{"formula": "interstitial H atom near the interface of a SiO₂ layer on Si(110)", "case": "0.1 Å into Si from interface 2, 2 Si bonds at q = +1, 1 Si bonds at q = -1", "xc": "TASK", "remark": "one site in one model; a metastable level in HSE06; the same calculation in HSE06 missed its lab check", "transition level above valence band of Si (0/-1) [eV]": 0.35}
{"formula": "O vacancy near the interface of La-doped HfO2/SiO2 on Si(001)", "case": "0.2 Å into the amorphous HfO2 from interface 2, the first interface of SiO2 with HfO2", "xc": "TASK", "remark": "one site in one model; one charge is only metastable; includes a wider rearrangement of the stack; a lower structure may be missing; the same calculation in HSE06 missed its lab check", "transition level above valence band of Si (+2/+1) [eV]": 2.18, "transition level above valence band of Si (+2/0) [eV]": 1.32}
{"formula": "an N dangling bond (backed by two Si) near the interface of Si3N4 on Si(001)", "case": "0.7 Å into the Si from interface 1", "xc": "DFT-HSE06", "remark": "one site in one model; this method failed its lab check", "transition level above valence band of Si (+1/-1) [eV]": 0.03, "transition level below conduction band of Si (+1/-1) [eV]": 1.10, "transition level above valence band of amorphous Si3N4 (+1/-1) [eV]": 1.54, "transition level below conduction band of amorphous Si3N4 (+1/-1) [eV]": 2.90}